Formula; Case; Functional; Remark; E_seg vs. substitutional solute in bulk NiAl (E_seg < 0: segregation favored) [eV]
Zr_Ni at the Σ3 (111)[1-10] STGB in CsCl-type NiAl; substituting for Ni 1.2 Å from the boundary plane, one solute atom per 0.57 nm²; r2SCAN; not checked against measurements; -0.25